Task: estimate the r2SCAN+rVV10 result for layered hexagonal (held flat) GaN with Mg on 16.7% of the cation sites and Hf on 16.7% of the cation sites (stress-free, one quasi-random Ga32Mg8Hf8N48 cell).
Answer: effective coordination number (ECN) of N 4.1 and average first-shell bond length of N 2.021 Å

Task: estimate the r2SCAN result for a Hf substitutional in germanium (energetically preferred configuration in each charge state).
Answer: relaxation volume in charge state 0 14.9 Å3, rate of change of formation energy with (001) in-plane biaxial tensile strain at charge 0 -87 meV/% and dE_f/dε (uniaxial stress ∥ [110], tensile ε > 0, q = 0) -42 meV/%

Task: estimate the LAK + Landauer transport result for the MnP-type NiSi (101) twin boundary with Ni in place of Si (0.99 solute atoms/nm²) (remark: the same calculation in r2SCAN missed its lab check on pure metals' clean boundaries; a lower structure may exist; may not be converged).
Answer: Δγ_GB (specific resistance change from the clean GB) 0.7 fΩ m², resistance-area product 2.45 fΩ m², average electron reflection coefficient 60.2 % and G/A (Landauer) 0.2459 ×10¹⁵ S/m²

Task: estimate the harmonic transition-state theory on RPBE//rev-vdW-DF2 result for cyclo[CH(SiCl₂)CHCHCHCH]* ⟶ (Cp)* + SiCl₂* on CoSi₂(110) with mixed Co/Si termination (remark: the saddle has no imaginary mode on a rigid slab).
Answer: log10 of the forward rate constant in s⁻¹ at 200 °C 2.8, log10 of the forward rate constant in s⁻¹ at 300 °C 4.5, log10 of the forward rate constant in s⁻¹ at 400 °C 5.6 and base-10 logarithm of the per-site reverse rate constant in s⁻¹ at 300 °C and unit coverages 5.7

Task: estimate the r2SCAN+rVV10 result for an interstitial As atom in indium monophosphide (remark: the guest may have taken a host atom's site).
Answer: r_min(As–P), charge state q = +2 2.42 Å, r_min(As–P), charge state q = +1 2.49 Å and r_min(As–In), charge state q = 0 2.55 Å

Q: What does ωB97X-D3(BJ) give for gaseous TiCpH3⁺ (doublet, rearranged, cation of: (cyclopentadienyl)trihydridotitanium)?
A: The Hirshfeld charge of the titanium atom is 0.66 e and the spin population (Hirshfeld) of the titanium atom is 0.93.

Q: What does RPBE//r2SCAN+rVV10 give for the reaction SiH3(g) + Cl* → SiH3Cl(g) (abstraction by a radical) at a surface Si atom that is rebonded to a step on chlorine-covered silicon (001)-2×1 surface containing rebonded SB steps (4.73 nm² surface cell) (remark: not checked against measurements; an electron probably moves on adsorption; the surface has already gained unpaired spins)?
A: The reactant adsorption energy (negative if bound) is 0.04 eV.

Task: estimate the r2SCAN-D4//ωB97X-D3(BJ) result for the gas-phase ion-pair formation e⁻ + Ti(NMe2)(OH) → Ti(NMe2)⁺ + OH⁻ + e⁻ (remark: not checked against measurements).
Answer: thermodynamic threshold energy at 0 K 9.45 eV